[HSE06 on r²SCAN+rVV10 geometries] polar orthorhombic (Pca21) ZrO2 with Ca on 3.12% of the cation sites and compensating vacancies on 1.56% of the O sites, (001) film at +2% biaxial strain, one quasi-random Zr31CaO63 cell, uniform polarization reversal through the tetragonal structure (remark: not checked against measurements; the tetragonal structure is no minimum here, so the path may pass by others): switching barrier E_b = 31.7 meV per formula unit